With r2SCAN, we obtain for the (101) tetragonal VSn surface (space group #139) (12.4 Å thin film) a mean distance to the closest neighbouring atom of 2.610 Å, a slab thickness between the outermost nuclei of 10.70 Å and a shortest interatomic distance of 2.402 Å.

Calculations on the (001) surface of TaNb4Se2S2 (space group C2/m) (13.9 Å film) with r2SCAN yield a mean distance to the closest neighbouring atom of 2.590 Å, a slab thickness between the outermost nuclei of 12.59 Å and a shortest interatomic distance of 2.519 Å.

Calculations on the (100) tetragonal AgCuAl₂S₄ surface (space group #121) (10.6 Å thin film) with r2SCAN yield a mean distance to the closest neighbouring atom of 2.244 Å, a slab thickness between the outermost nuclei of 11.04 Å and a shortest interatomic distance of 2.077 Å.

With PBEsol, we obtain for the (100) tetragonal UAs₂ surface (space group #129) (9.8 Å thin film) a mean distance to the closest neighbouring atom of 2.750 Å, a slab thickness between the outermost nuclei of 7.792 Å and a shortest interatomic distance of 2.715 Å.

Calculations on the (11-20) rhombohedral In₅NP₂Sb₂ surface (space group #160) (4.2 Å thin film) with r2SCAN yield a mean distance to the closest neighbouring atom of 2.462 Å, a slab thickness between the outermost nuclei of 3.376 Å and a shortest interatomic distance of 2.078 Å.

With HSE06, we obtain for the (010) monoclinic Mg₂CdO₃ surface (space group #9) (5.0 Å thin film) a mean distance to the closest neighbouring atom of 1.928 Å, a slab thickness between the outermost nuclei of 3.170 Å and a shortest interatomic distance of 1.867 Å.

With r2SCAN, we obtain for the (100) surface of Y2Pt2Bi (space group P4/mbm) (11.8 Å film) a mean distance to the closest neighbouring atom of 2.872 Å, a slab thickness between the outermost nuclei of 9.996 Å and a shortest interatomic distance of 2.785 Å.

With HSE06, we obtain for the (110) orthorhombic Tl₂Cu₂GeTe₄ surface (space group #42) (12.4 Å thin film) a mean distance to the closest neighbouring atom of 2.740 Å, a slab thickness between the outermost nuclei of 11.49 Å and a shortest interatomic distance of 2.553 Å.

Calculations on the (110) surface of Y4ScCu5 (space group P4/mmm) (7.2 Å film) with r2SCAN yield a mean distance to the closest neighbouring atom of 2.830 Å, a slab thickness between the outermost nuclei of 4.950 Å and a shortest interatomic distance of 2.625 Å.

Calculations on the (11-20) rhombohedral Ag₅Al₃ surface (space group #160) (4.4 Å thin film) with r2SCAN (remark: doubtful: the cells may differ in a second way, such as a distortion that only some of them made, so their differences needn't come from the stated change) yield a mean distance to the closest neighbouring atom of 2.629 Å, a slab thickness between the outermost nuclei of 2.875 Å and a shortest interatomic distance of 2.587 Å.

Calculations on the (100) orthorhombic CoNiSi₄ surface (space group #59) (7.5 Å thin film) with r2SCAN yield a mean distance to the closest neighbouring atom of 2.300 Å, a slab thickness between the outermost nuclei of 5.781 Å and a shortest interatomic distance of 2.278 Å.

Calculations on the (001) tetragonal HfNbSn surface (space group #139) (7.6 Å thin film) with r2SCAN yield a mean distance to the closest neighbouring atom of 2.866 Å, a slab thickness between the outermost nuclei of 4.592 Å and a shortest interatomic distance of 2.866 Å.